TASK run on O_N near the interface of the Si3N4-capped polar faces of Al0.25Ga0.75N, in Al0.25Ga0.75N, 4.1 Å from the metal-polar Al0.25Ga0.75N(0001)/Si3N4 interface (no. 1) (remark: one site in one model; the same calculation in HSE06 missed its lab check) finished: transition level above valence band of Al0.25Ga0.75N (+1/-1) = 3.62 eV